Calculated properties

Nb3B2 (P4/mbm), Pb substituting for Nb (12-fold site), 16.7% Pb by DFT-HSE06 → D(E) averaged from about 0.4 eV below to about 0.4 eV above EF 0.395 states/eV per atom
ZrTiCu2Si4 (P4mm), neutral Zr vacancy defect, 32 atoms/cell by DFT (LDA) → D(E) averaged from about 0.4 eV below to about 0.4 eV above EF 0.417 states/eV per atom
CoAu2CuSn4 (P3m1), neutral Sn vacancy defect (next to 3 Au and 3 Cu), 32 atoms/cell by r2SCAN+SOC → D(E) averaged from about 0.4 eV below to about 0.4 eV above EF 0.516 states/eV per atom
Ni2AuSn2 (P3m1), neutral Ni-on-Au antisite defect, 30 atoms/cell by DFT-PBEsol → D(E) averaged from about 0.4 eV below to about 0.4 eV above EF 0.428 states/eV per atom
LuPtSn (P31m), neutral Pt-on-Sn antisite defect, 27 atoms/cell by DFT-HSE06 → D(E) averaged from about 0.4 eV below to about 0.4 eV above EF 0.372 states/eV per atom
Mg3ZnIn2 (P4/mmm) by DFT-HSE06 → D(E) averaged from about 0.4 eV below to about 0.4 eV above EF 0.326 states/eV per atom
Y2Sc2BiTe3 (Cmmm) by HSEsol+SOC → D(E) averaged from about 0.4 eV below to about 0.4 eV above EF 0.487 states/eV per atom, mixing enthalpy with respect to Cmmm Sc4BiTe3 and Cmmm Y4BiTe3 26.20 meV/atom
Sc3SiSe2 (C2/c), neutral H interstitial defect, 36 atoms/cell by DFT-HSE06 → D(E) averaged from about 0.4 eV below to about 0.4 eV above EF 0.264 states/eV per atom
Zr3Co2Zn (P4/mmm) by TM → D(E) averaged from about 0.4 eV below to about 0.4 eV above EF 0.957 states/eV per atom
BaCuBi (P-6m2) by r2SCAN+SOC → D(E) averaged from about 0.4 eV below to about 0.4 eV above EF 0.292 states/eV per atom
Mg5Y3 (Cmmm), substitutional Li impurity at the Mg site (site 3 of 3), sublattice concentration 1/20 by DFT-HSE06 → D(E) averaged from about 0.4 eV below to about 0.4 eV above EF 0.659 states/eV per atom
Ta5Nb3C8 (R-3m), substitutional N impurity at the C site (site 1 of 4), doped with 12.5% nitrogen by r2SCAN+SOC → D(E) averaged from about 0.4 eV below to about 0.4 eV above EF 0.323 states/eV per atom
Hf2Ta2C3 (R3m), neutral Hf self-interstitial, 28 atoms/cell by DFT-HSE06 (remark: doubtful: the average over energy may be far from the value at the Fermi level itself, and can even change the other way) → D(E) averaged from about 0.4 eV below to about 0.4 eV above EF 0.311 states/eV per atom
Ti2CoCuAl4 (R-3m), neutral Al vacancy defect (8-fold site), 32 atoms/cell by r2SCAN+rVV10 → D(E) averaged from about 0.4 eV below to about 0.4 eV above EF 0.543 states/eV per atom, spin polarization near EF 30.36 %, M_tot per cell 7.665 Bohr magnetons, maximum local spin moment 1.173 Bohr magnetons
Hf3TaSe4Te4 (Cm) by r2SCAN+D3(BJ) → D(E) averaged from about 0.4 eV below to about 0.4 eV above EF 0.322 states/eV per atom
Cu2HfP2 (P-3m1), substitutional Ta impurity at the Hf site, sublattice concentration 1/6 by DFT-r2SCAN → D(E) averaged from about 0.4 eV below to about 0.4 eV above EF 0.206 states/eV per atom